## dissociation of adsorbed CHC into adsorbed C2 and H on CN-precovered Ru(0001) (3.9 CN per nm²), simulation cell of 1.02 nm² in the surface plane
r2SCAN+rVV10//rev-vdW-DF2 results
remark: not checked against measurements
reaction energy with each species adsorbed separately: 0.70 eV

## Al(iPr-amd)(C₂H₅)₂* → Al(C₂H₅)₂* + iPr-amd* on Al/Ni-terminated NiAl(110), iPr-amd: N,N'-diisopropylacetamidinate
optB88-vdW//rev-vdW-DF2 results
remark: this method puts whole depositions too far uphill
reaction energy with each species adsorbed separately: -0.13 eV

## SiOCH model surface of methylated a-SiO₂ (2.8 Si-CH₃/nm², 1.4 OH/nm²), reaction imidazole → N2C3H3* + H* (by N-H scission, opening one of the surface's Si-O bonds), lateral cell area: 1.45 nm²
optB88-vdW//r2SCAN+rVV10 results
remark: not checked against measurements; one patch of a glass that a learned potential made; the slab may have a lower form
ΔE_r for forming the adsorbed products from the non-interacting reactants: 0.80 eV

## pristine (100) surface of TiN, reaction MoO2Cl2 → MoO2Cl* + Cl* at a full inhibitor layer of hexafluoroacetylacetone (enol) (bound by Hhfac → C5HO2F6* + ½ H2; 2.8 per nm²), lateral cell area: 1.78 nm²
rev-vdW-DF2//r2SCAN+rVV10 results
remark: not checked against measurements
ΔE_r for forming the adsorbed products from the non-interacting reactants: 0.62 eV